Simulation summary

DFT (r2SCAN) gives the 24 Ga atoms in amorphous In-Ga-Zn oxide (In:Ga:Zn = 3:2:1) (defect-free, quenched sample 4) (remark: such values missed their lab check; a learned potential made the glass) a site-averaged absolute value of C_Q for ⁷¹Ga (all Ga sites) of 17.9 MHz, a ⁷¹Ga QCC C_Q (mean magnitude over the 14 atoms with oxygen coordination number 4) of 15.2 MHz and a ⁷¹Ga QCC C_Q (mean magnitude over the 10 atoms with oxygen coordination number 5) of 21.6 MHz.